{"formula": "PuRhPdAu", "sg": "Pmmm", "xc": "r2SCAN", "magnitude of ms(Pu) with SOC [μB]": 4.20, "magnitude of ms(Rh) with SOC [μB]": 0.14}
{"formula": "Fr2AgFeF6", "sg": "Fm-3m", "xc": "r²SCAN+U", "magnitude of ms(Fe) with SOC [μB]": 4.08}
{"formula": "Fr2KCrF6", "sg": "Fm-3m", "xc": "r²SCAN+U", "magnitude of ms(Cr) with SOC [μB]": 2.42, "total spin moment (SOC included) [μB per formula unit]": 3.00}
{"formula": "Fe2Rh7Pt2", "sg": "P-1", "xc": "r2SCAN", "magnitude of ms(Fe) with SOC [μB]": 3.37}
{"formula": "Ba2RuIr3O12", "sg": "Cm", "xc": "r2SCAN", "magnitude of ms(Ru) with SOC [μB]": 1.20}
{"formula": "RaBiPtO6", "sg": "P312", "xc": "r2SCAN", "magnitude of ms(Pt) with SOC [μB]": 0.28}
{"formula": "CuMnSnSe4", "sg": "Imma", "xc": "r2SCAN", "magnitude of ms(Mn) with SOC [μB]": 4.00, "total spin moment (SOC included) [μB per formula unit]": 3.95}
{"formula": "TlCu2F4", "sg": "C2/c", "xc": "r2SCAN", "magnitude of ms(Cu) with SOC [μB]": 0.41, "total spin moment (SOC included) [μB per formula unit]": 1.00}
{"formula": "CeHIBr", "sg": "P-3m1", "xc": "r²SCAN+rVV10", "magnitude of ms(Ce) with SOC [μB]": 0.93, "total spin moment (SOC included) [μB per formula unit]": 0.99}
{"formula": "Li3USn2Te6", "sg": "C2/m", "xc": "r²SCAN+rVV10", "magnitude of ms(U) with SOC [μB]": 1.66}
{"formula": "LiPtCl4", "sg": "C2/c", "xc": "r²SCAN+rVV10", "magnitude of ms(Pt) with SOC [μB]": 0.50}
{"formula": "Sr2UHfN4", "sg": "P2/m", "xc": "r2SCAN", "magnitude of ms(U) with SOC [μB]": 1.09}
{"formula": "MnSnGeO6", "sg": "P42nm", "xc": "r²SCAN+U", "magnitude of ms(Mn) with SOC [μB]": 2.64, "total spin moment (SOC included) [μB per formula unit]": 3.00}
{"formula": "FeAuBr3Cl", "sg": "P1", "xc": "r²SCAN+U+rVV10", "magnitude of ms(Fe) with SOC [μB]": 3.79, "magnitude of ms(Br) with SOC [μB]": 0.12, "magnitude of ms(Cl) with SOC [μB]": 0.16}
{"formula": "KUO(PO4)", "sg": "C2/c", "xc": "r²SCAN+U", "magnitude of ms(U) with SOC [μB]": 1.55}
{"formula": "CuMnOsO6", "sg": "P-31c", "xc": "r²SCAN+U", "magnitude of ms(Cu) with SOC [μB]": 0.52, "magnitude of ms(Mn) with SOC [μB]": 2.73, "magnitude of ms(Os) with SOC [μB]": 0.72, "total spin moment (SOC included) [μB per formula unit]": 3.89}
{"formula": "Sc2HfZn3", "sg": "P-3m1", "xc": "r2SCAN", "magnitude of ms(Hf) with SOC [μB]": 0.19}
{"formula": "Ta5VRu6", "sg": "Immm", "xc": "r2SCAN", "magnitude of ms(V) with SOC [μB]": 1.31}
{"formula": "NaInNpBr6", "sg": "P-31c", "xc": "r²SCAN+rVV10", "magnitude of ms(Np) with SOC [μB]": 2.85, "total spin moment (SOC included) [μB per formula unit]": 2.88}
{"formula": "UAuSi", "sg": "P-6m2", "xc": "r2SCAN", "magnitude of ms(U) with SOC [μB]": 2.35}
{"formula": "YbAl3AmO7", "sg": "Cmm2", "xc": "r2SCAN", "magnitude of ms(Yb) with SOC [μB]": 0.35, "magnitude of ms(Am) with SOC [μB]": 5.72, "total spin moment (SOC included) [μB per formula unit]": 5.96}
{"formula": "SrAgPuCl6", "sg": "P-31c", "xc": "r²SCAN+U", "magnitude of ms(Pu) with SOC [μB]": 4.56, "total spin moment (SOC included) [μB per formula unit]": 4.86}
{"formula": "MgCr2HfS6", "sg": "R3", "xc": "r2SCAN", "magnitude of ms(Cr) with SOC [μB]": 2.78, "total spin moment (SOC included) [μB per formula unit]": 6.00}
{"formula": "Fe2Rh3Ir4", "sg": "C2/m", "xc": "r2SCAN", "magnitude of ms(Fe) with SOC [μB]": 3.28}
{"formula": "MnCmO4", "sg": "I41/amd", "xc": "r²SCAN+U", "magnitude of ms(Mn) with SOC [μB]": 1.62, "Cm-site μ_spin magnitude (incl. SO coupling) [μB]": 6.20}
{"formula": "Cs8AmO6", "sg": "R-3", "xc": "r²SCAN+rVV10", "magnitude of ms(Am) with SOC [μB]": 4.51}
{"formula": "LaZrSn", "sg": "P4/nmm", "xc": "r2SCAN", "magnitude of ms(La) with SOC [μB]": 0.19, "magnitude of ms(Zr) with SOC [μB]": 0.60, "total spin moment (SOC included) [μB per formula unit]": 0.37}
{"formula": "Ce2PuI6", "sg": "C2/m", "xc": "r²SCAN+rVV10", "magnitude of ms(Ce) with SOC [μB]": 1.48, "magnitude of ms(Pu) with SOC [μB]": 5.27, "total spin moment (SOC included) [μB per formula unit]": 9.83}
{"formula": "Hg2NiPoO6", "sg": "R-3", "xc": "r²SCAN+U", "magnitude of ms(Ni) with SOC [μB]": 1.66}
{"formula": "Ca3CeNp2N6", "sg": "C2/m", "xc": "r2SCAN", "magnitude of ms(Np) with SOC [μB]": 2.43}
{"formula": "BaSrMnTe3", "sg": "Pnma", "xc": "r²SCAN+rVV10", "magnitude of ms(Mn) with SOC [μB]": 4.26}
{"formula": "MgTi2NiIr2Al2", "sg": "P-4m2", "xc": "r2SCAN", "magnitude of ms(Ni) with SOC [μB]": 0.85}